First-principles data

r²SCAN run on MgBeAl2 (Cmcm, #63) finished: compression modulus = 78 GPa